Simulation summary

We ran r2SCAN on ZnHfO3 (I4/mcm) and found that its mean atomic volume is 12.1 Å^3/atom.
We ran r2SCAN on rhombohedral IrY3O (R-3c) and found that its ΔEf is -1.73 eV/atom.